DFT-r2SCAN predicts that a (10-14)-oriented surface of NaNbS2 in P6_3/mmc (outermost layer S, subsurface S, from the bulk band edges) has an E_vac − E_VBM of 3.4 eV.
DFT-HSE06 gives a (101)-oriented surface of Pb(AsF6)F in P-1 (outermost layer F, subsurface Pb and F, from the bulk band edges) an E_vac − E_VBM of 8.9 eV.
r2SCAN+rVV10 gives a (101)-oriented surface of anti-K2NiF4-type K4OBr2 (outermost layer a half-occupied layer of K, subsurface Br, from the bulk band edges) an E_vac − E_VBM of 2.5 eV.
r2SCAN+rVV10 predicts that the (1110) surface of Mg2Cd3Se5 in I-4m2 (ending in Mg2Cd3Se5 over Mg2Cd3Se5, from the bulk band edges) has an E_vac − E_VBM of 6.2 eV.